Simulation summary

| Formula | Symmetry | Functional | Result |
|---|---|---|---|
| MgAg2In | Fm-3m | PBE | density ρ 7.598 g/cm^3; average distance from each atom to its closest neighbor 2.931 angstrom; unit cell dimension a 6.770 angstrom; ⟨d⟩ from the In site to its 8 NNs 2.931 angstrom |
| rhombohedral As2FeAlS6 | No. 160 | PBEsol | density ρ 3.397 g/cm^3; average distance from each atom to its closest neighbor 2.273 angstrom; unit cell dimension a 6.468 angstrom; cell parameter along the c axis 17.21 angstrom; average distance from the S site to its first coordination shell 2.329 angstrom |